Calculated properties

Within rev-vdW-DF2, the band of the Si-O stretch of O bonded to three Al and Si (mixed with the symmetric Al-O stretch of O bonded to three Al and Si; one mode per cell) at the reacting site after the step SiMe3(NMe2) → SiMe3* + NMe2* on bare (0001) surface of α-Al2O3 (1.4 nm² per periodic cell) (remark: other bonds also changed, which the equation doesn't show; the product may have lower forms) is found to have a mean bond length ⟨r⟩ of the stretching bonds of 1.790 Å.